First-principles data

compound, space group, case, method, remark, result
HfTi2SiO8, P2, "N substituting for O (next to 1 Si), 1 in 16", PBEsol, doubtful, calculated widest gap in the density of states around E_F 1.129 eV
AlMn2Mo, -, "(110) surface slab, approximately 8 Å thick", PBEsol, -, a-axis length 4.165 Å; lattice parameter b 5.753 Å; mean nearest-neighbor separation 2.474 Å; thickness t measured between outermost atomic centres 6.698 Å
MgPd6Zn5, "Cmmm, no. 65", "neutral antisite magnesium on the zinc sublattice (Mg_Zn) (site 3 of 3), 36 atoms/cell", BEEF-vdW, -, density of states within about 0.4 eV of the Fermi energy 0.267 states/eV per atom
(1 0 1)-oriented N4Sc4Zr surface, "I4/m, no. 87", 11.4 Å thick film, HISS, -, density of states within about 0.2 eV of the Fermi energy 0.256 states/eV per atom